DFT results

crystal; case; functional; remark; −ΔE for the capture of 2 free F atoms, EF at the VBM of a-HfO2 [eV]; energy released on binding 2 free F atoms, for EF at mid-gap of amorphous HfO2 [eV]
complex of one oxygen vacancy and 2 fluorine atoms near the a-HfO2/a-SiO2 interface; 0.3 Å from interface 1 on the amorphous HfO2 side; HISS; "one site in one model; a lower structure may be missing; not checked against measurements"; 3.52; 9.88